Simulation summary

the aqueous equilibrium [FeF5(H2O)]²⁻ + F⁻ ⇌ [FeF6]³⁻ + H2O was studied in r2SCAN-D4/SMD//B3LYP-D4 with 12 explicit outer waters (remark: the same calculation in ωB97M-V/SMD missed its lab check; the method's mean absolute error on like measurements is 1.9 log units), where its log10 of the binding constant at 25 °C equals -2.5.
Within r2SCAN+rVV10//rev-vdW-DF2, the dissociation of adsorbed AlH₃F into adsorbed AlH₂F and H on W(110) (remark: this method puts whole depositions too far uphill) is found to have a reaction energy (each species adsorbed separately) of -0.28 eV.
Within HSE06, V_O–N complex near the a-HfO₂/a-InGa₃Zn₂O₈ interface (within non-crystalline InGa₃Zn₂O₈, 0.7 Å from interface no. 1) (remark: one site in one model; includes a wider rearrangement of the stack; not checked against measurements) is found to have a binding energy (positive if bound) relative to a free N atom (charge +1 before and after) of 4.23 eV.
Within harmonic transition-state theory on RPBE//rev-vdW-DF2, SiH₃N(CH₃)₂* → N(CH₃)₂* + SiH₃* on Si-terminated TaSi₂(101̄2) (remark: the saddle has no imaginary mode on a rigid slab) is found to have a log10 of the forward rate constant in s⁻¹ (200 °C) of 10.1, a log10 of the forward rate constant in s⁻¹ (300 °C) of 10.6, a log10 of the forward rate constant in s⁻¹ (400 °C) of 11.0, a log10 of the backward rate constant in s⁻¹ (300 °C, per site at unit coverages) of 8.9 and a log10 of the reaction probability per collision from the gas (300 °C) of -4.4.
amorphous ternary In-Ti-O oxide, In:Ti = 5:1 by atom count was studied in r2SCAN (remark: a learned potential made the glass; not checked against measurements), where its share of Ti atoms with coordination number 4 equals 7 %, its share of Ti atoms with coordination number 5 equals 57 %, its share of Ti atoms with coordination number 6 equals 35 % and its share of Ti atoms with coordination number 7 equals 2 %.
AlN:Yb (4.17 cat%), layered hexagonal structure with the layers fixed flat (zero stress, one Al₄₆Yb₂N₄₈ special quasirandom structure (SQS)) was studied in HSE06 on r2SCAN+rVV10 geometries (remark: not checked against measurements), where its energy relative to the wurtzite phase equals 213.6 meV per formula unit.
Within HSE06 ΔSCF on r2SCAN+rVV10 geometries, a C atom (bonded to 2 H, N and C, and to Zr of the surface) of intact adsorbed Hf(NEtMe)4 on bare monoclinic ZrO2(-111) (coverage 0.75 per nm²) (remark: its lab check passed, but had no case like this) is found to have a core-level C 1s binding energy (from the vacuum level of the adsorbate-free surface, calibrated to one measured line) of 290.79 eV.
Within PBEsol on r2SCAN geometries, an extra Ta atom in amorphous TaC (relaxed from the largest voids, mean over sites) (remark: the same calculation in r2SCAN missed its lab check; a learned potential made the glass; the glass settled further at some sites; some hops don't start from their lowest state; single hops understate the barrier to diffusion) is found to have a barrier of the easiest single hop of 1.79 eV and a solution energy at the easiest hop's saddle (against bulk Ta) of 0.42 eV.
polar orthorhombic (Pca21) ZrO2 with N on 3.12% of the anion sites and compensating vacancies on 1.56% of the O sites ((111) film at -2% biaxial strain, Zr32O61N2 cell, single domain, axis 1 the long one and 3 along the polarization as counted from fluorite) was studied in r2SCAN+rVV10 (remark: not checked against measurements), where its elastic constant C11 equals 414 GPa, its elastic constant C22 equals 405 GPa, its elastic constant C33 equals 395 GPa, its elastic constant C23 equals 142 GPa, its elastic constant C13 equals 136 GPa and its elastic constant C12 equals 176 GPa.
Within HSE06, H interstitial close to the Si(001)/Si₃N₄ interface (1.6 Å into the Si from interface 2, bonded to 2 Si at charge +1, bonded to 1 Si at charge -1, Fermi level at the VBM of Si, against H2 molecules) (remark: one site in one model; not checked against measurements) is found to have a formation energy (charge +1) of -0.07 eV, a formation energy (charge 0) of 1.17 eV and a formation energy (charge -1) of 2.13 eV.
Within DD-RSH-CAM, substitutional Sb on the Ge site (SbGe) in cristobalite-like germanium diselenide (I4̄2d) (remark: a charge may not be stable; this method missed its lab check on levels) is found to have an emission width at 300 K (electron capture at charge +1) of 0.44 eV.
Within ωB97M-V//ωB97X-D3(BJ), gaseous CH2FCHF (name: 1,2-difluoroethyl radical) is found to have an adiabatic ionization energy of 8.40 eV.
an isolated pair of neutral Zn and Au atoms (lowest electronic state found) was studied in scalar-relativistic r2SCAN, where its energy of the next electron configuration found above the lowest (0.45 Å apart) equals 0.23 eV, its energy of the next electron configuration found above the lowest (0.9 Å apart) equals 0.80 eV, its energy of the next electron configuration found above the lowest (1 Å apart) equals 0.72 eV, its energy of the next electron configuration found above the lowest (1.1 Å apart) equals 0.49 eV and its energy of the next electron configuration found above the lowest (1.2 Å apart) equals 0.63 eV.
Within unimolecular rate theory on ωB97M(2)//PBE0-D3(BJ), gaseous Cu(P(CH3)3)Cp (10 Pa in N₂ diluent (100 Pa)) (remark: the same calculation in ωB97M-V missed its lab check on main-group rates) is found to have a log10 of an upper bound on the total one-step unimolecular decomposition rate in s⁻¹ (100 °C) of -15.4, a log10 of an upper bound on the total one-step unimolecular decomposition rate in s⁻¹ (200 °C) of -8.2, a log10 of an upper bound on the total one-step unimolecular decomposition rate in s⁻¹ (300 °C) of -3.5, a log10 of an upper bound on the total one-step unimolecular decomposition rate in s⁻¹ (400 °C) of -0.2 and a temperature at which an upper bound on the total one-step unimolecular decomposition rate reaches 0.01 s⁻¹ of 340 °C.
Within r2SCAN, P63mc 4H-SiC with 1.56% substitution of C by Al (7.6×10²⁰ cm⁻³) (periodic neutral impurity centers of 3m symmetry, hexagonal site with a first shell of 4 Si, pristine r2SCAN lattice vectors, non-SOC calculation) (remark: not checked against measurements; another form is close in energy, and other methods may prefer it) is found to have a share of the conduction band edge on Al of 1.5 % and a spin splitting of the conduction band edge (minority minus majority) of 0.011 eV.
Within r2SCAN+rVV10, an adatom of Ti on free-standing monolayer GeS (puckered) (remark: the same atoms are lower as another defect; not checked against measurements) is found to have a binding energy of the free neutral atom to the sheet (positive if bound) of 3.26 eV.
Within r2SCAN+rVV10, the reaction AlH3(NMe3) → AlH3* + NMe3 (AlH3(NMe3) = trihydrido(trimethylamine)aluminium) on amorphous Si₃N₄ surface with 4.3 NH₂ nm⁻² and 4.3 NH nm⁻² (1.16 nm² supercell) (remark: not checked against measurements; its edge-sharing tetrahedra may be unusually reactive; one patch of a glass that a learned potential made; the slab has a lower form) is found to have a reaction energy (from the separated reactants to the adsorbed products) of -0.88 eV, a reaction energy (from the separated reactants to the separated products) of -0.30 eV and a desorption energy of the gaseous product of 0.58 eV.
An O atom (bonded to 1 In and 3 Ga; 2.77 Å from the defect) at an O vacancy holding two H (charge +2; as one H on metal and a hydroxyl; the missing O was bonded to 2 In, 1 Ga and 1 Zn; nearest metals Zn at 1.9 Å, In at 2.2 Å, Ga at 2.4 Å, In at 2.6 Å and Zn at 3.2 Å) in amorphous In-Ga-Zn oxide (In:Ga:Zn = 2:1:2) was studied in HSE06 on r2SCAN geometries (remark: such values missed their lab check; a learned potential made the glass), where its quadrupole coupling C_Q of ¹⁷O equals 1.68 MHz.
Within B2GP-PLYP-D3(BJ)//ωB97X-D3(BJ), the gas-phase dissociation Co(MeCp)H → Co(MeCp) + H (remark: not checked against measurements) is found to have a bond dissociation energy at 0 K of 2.66 eV.
gaseous FeF2(CO)3 (name: tricarbonyldifluoroiron) was studied in binary-encounter-Bethe (BEB) theory on Hartree-Fock orbitals with an ωB97M-V threshold (remark: not checked against measurements; Hartree-Fock's electronic state may differ from DFT's), where its total electron-impact ionization cross section at 10 eV equals 0.0197 Å², its total electron-impact ionization cross section at 12 eV equals 0.0684 Å², its total electron-impact ionization cross section at 15 eV equals 0.210 Å², its total electron-impact ionization cross section at 20 eV equals 1.52 Å², its total electron-impact ionization cross section at 30 eV equals 5.26 Å² and its total electron-impact ionization cross section at 50 eV equals 9.41 Å².
interstitial H near the interface of Al2O3 on As-terminated In0.5Ga0.5As(001) (In₀.₅Ga₀.₅As side, 1.6 Å from interface 2, where Al₂O₃ meets the lower As-terminated (001) surface of In₀.₅Ga₀.₅As, binds to 1 As in charge state +1 and to 1 As in charge state -1) was studied in r2SCAN (remark: one site in one model; shallow levels aren't counted), where its stable charge across the gap of In0.5Ga0.5As equals 1 e.
octafluorocyclobutane adsorbed on Si(100)-(2×1), with one OH and one H on each dimer, and every OH on the same side of the row (non-dissociative adsorption, θ = 0.85 nm⁻²) was studied in ωB97M-V//r2SCAN+rVV10 (remark: not checked against measurements), where its adsorption energy (negative if bound) equals -0.39 eV.
the scission by aqueous OH⁻ of the Nb–N bond in a NbO(OH)₂-NHNbO(OH)₂ cluster modeling the oxidized surface of niobium nitride (hydrolysis reaction, 3 additional explicit waters, etchant concentration 1 mol/L) was studied in ωB97M-V/SMD//B3LYP-D4 (remark: this method missed its lab check; the metal has fewer neighbors than in many solids, so may react far more easily than its film; the metal may hold too few waters; ωB97M-V's barriers on metals are below measured ones; forms with a further bridge, which can be much lower, were left out), where its Gibbs energy barrier at 25 °C (largest rise from the reactants or any minimum reached first) equals 54.4 kJ/mol and its log10 of the Eyring rate per bond in s⁻¹ (25 °C, 1 mol/L of etchant) equals 3.3.
An O atom (bonded to 2 In and 1 Ga at 1.89 to 2.19 Å) in indium gallium oxide (amorphous, 3 In per 1 Ga) (non-defective cell, melt-quench realization 4) was studied in r2SCAN with semicore states (remark: such values missed their lab check; a learned potential made the glass), where its quadrupole coupling C_Q of ¹⁷O equals 2.56 MHz.
the gas-phase dissociative electron attachment e⁻ + AsH2(vinyl) → AsH(vinyl) + H⁻ was studied in CCSD(T)//ωB97X-D3(BJ) (remark: not checked against measurements), where its thermochemical threshold energy at 0 K equals 2.24 eV.
Within LAK on r2SCAN geometries, an O atom (bonded to 1 In and 3 Zn at 2.01 to 2.14 Å) in a-InGaZnO (In:Ga:Zn = 5:1:3) (non-defective cell, melt-quench realization 2) (remark: such values missed their lab check; a learned potential made the glass) is found to have a quadrupole coupling C_Q of ¹⁷O of 2.38 MHz.
Within rev-vdW-DF2, CH₂CC/NiAl(110) with mixed Al/Ni termination is found to have a net Bader charge on the adsorbate of -1.52 e, a work function change on adsorption (one adsorbate per 0.94 nm²) of -0.28 eV and a highest harmonic wavenumber of the adsorbate of 3102 cm-1.
monoclinic intermetallic Rh₂Al₉ (P2₁/c) was studied in RPBE//rev-vdW-DF2 (remark: not checked against measurements), where its harmonic free energy of formation at 200 °C equals -0.480 eV/atom, its harmonic free energy of formation at 300 °C equals -0.478 eV/atom and its harmonic free energy of formation at 400 °C equals -0.476 eV/atom.
Within HSE06-D3//r2SCAN+rVV10, OH adsorbed on hydroxylated monoclinic HfO2(001), with 7.6 bridging OH per nm² (non-dissociative adsorption, θ = 0.95 nm⁻²) (remark: not checked against measurements) is found to have an adsorption energy (negative if bound) of -1.25 eV.
PtHg2 (P4/mmm) (r2SCAN structure) was studied in r2SCAN+SOC (remark: the lattice has imaginary phonons at 295 K in one or more functionals), where its mean Fermi velocity equals 10.9 ×10⁵ m/s.
Within ωB97M-V//ωB97X-D3(BJ), the gas-phase dissociation Zr(CF3)(OMe)3⁺ (rearranged) → Zr(CF3)(OMe)2⁺ (rearranged) + OCH3 (remark: not checked against measurements) is found to have a dissociation energy at 0 K of 1.38 eV.
Within r2SCAN + transition-state theory with r2SCAN vibrations, interstitial Al in Cu2Al3 (P-3m1) (remark: this method missed its lab check on diffusion in compounds) is found to have a log10 of the defect's own diffusion coefficient in cm²/s at 300 °C (along c) of -8.0.